α-quartz GeO2 (P3121), no spin by r2SCAN -> energy of formation -1.76 eV/atom; vs experiment: GeO2 (hexagonal, P3121): formation enthalpy = -537.6 kJ/mol, or -1.857 eV/atom
PdSc₃H₄ (P4/mmm, no. 123) by r2SCAN -> energy of formation -0.78 eV/atom
Ba5Sb2Te4 (R-3m) by optB86b-vdW -> energy of formation -1.53 eV/atom
cubic Ni₄N by r2SCAN -> energy of formation 0.09 eV/atom
MnMoC (Pmn2₁, no. 31) by r2SCAN -> energy of formation -0.07 eV/atom
Sc2PtGe (P21/m) by r2SCAN -> energy of formation -1.15 eV/atom
Ba2NiTaO6 (Fm-3m) by r2SCAN -> energy of formation -2.71 eV/atom
ordered Rb₀.₂₅K₀.₅Li₀.₂₅Ge₀.₇₅Si₀.₂₅ (Pmn2₁, no. 31) by r2SCAN -> energy of formation -0.26 eV/atom
TiTaCr (C2) by r2SCAN -> energy of formation 0.05 eV/atom
Sn₂BaAsN (P-3m1, no. 164) by r2SCAN -> energy of formation -0.46 eV/atom
Rb2K4CdP2Te (R-3m) by r2SCAN -> energy of formation -0.68 eV/atom
GaBi₂AgO₅ (P2₁, no. 4) by r2SCAN+rVV10 -> energy of formation -1.29 eV/atom
Ga5RuO4 (C2/m) by r2SCAN -> energy of formation -1.46 eV/atom
A15 IrNb₃ by r2SCAN -> energy of formation -0.49 eV/atom
Al₃FeHf₂ (Pmna, no. 53) by r2SCAN -> energy of formation -0.48 eV/atom
CoTi₃C₄ (Cmmm, no. 65) by r2SCAN -> energy of formation -0.45 eV/atom
V₂NbO₆ (Cc, no. 9) by r2SCAN+U -> energy of formation -2.68 eV/atom
WCr₂Se₅ (C2/m, no. 12) by r2SCAN+rVV10 -> energy of formation -0.64 eV/atom
SnGe5Si (P-1) by r2SCAN -> energy of formation 0.03 eV/atom
Bi₄Zn₃Ba₃ (Pnna, no. 52) by r2SCAN -> energy of formation -0.65 eV/atom
Al₂MnCaO₆ (P2₁2₁2₁, no. 19) by r2SCAN+U -> energy of formation -2.97 eV/atom
CO (P2₁3, no. 198) by r2SCAN+rVV10 -> energy of formation -0.35 eV/atom
TiMo3Sn2 (P3m1) by r2SCAN -> energy of formation -0.05 eV/atom
Si₃BP₅ (P6₃/mmc, no. 194) by r2SCAN+rVV10 -> energy of formation 0.12 eV/atom
Cu₄TiAs₂P₂ (R-3m, no. 166) by r2SCAN+rVV10 -> energy of formation -0.22 eV/atom
V₂TaZrSe₆ (P6₃, no. 173) by r2SCAN+rVV10 -> energy of formation -1.17 eV/atom
Na₃PbTi₂C₆N₁₂ (P-31m, no. 162) by r2SCAN -> energy of formation -0.45 eV/atom
MoGa₂MgS₆ (C2/c, no. 15) by r2SCAN -> energy of formation -0.87 eV/atom
SiF4 (Pbcn) by r2SCAN -> energy of formation -3.38 eV/atom
TaPd2Se4 (Pmc21) by r2SCAN+rVV10 -> energy of formation -0.62 eV/atom
Al₂Ni₂CoFe (P-3m1, no. 164) by r2SCAN -> energy of formation -0.44 eV/atom
Co3Ga2Al2 (R-3m) by r2SCAN -> energy of formation -0.30 eV/atom